Compound & Space group & Functional & Result \\
\hline
Sr₂In₂Bi₂As & C2/m, #12 & r2SCAN+rVV10 & volume 31.3 Å³ per atom \\
HgTc₂O₈ & P3̄m1, #164 & r2SCAN+rVV10 & electron density of states mass 9.6 m_e; effective density of conduction states at 300 K 7.5e+20 per cm³; distance to the next conduction band 0.09 eV; hole mass 3.0 m_e; hole density of states mass 7.2 m_e; effective density of valence states at 300 K 4.9e+20 per cm³ \\
ZrPt6Zn & P4/mmm & r2SCAN meta-GGA & theoretical band gap 0.00 eV \\
C₁₆H₁₈N₄Na₂O₁₂V₂ & P1̄, #2 & r2SCAN+rVV10 & mean electron mass 0.95 electron masses \\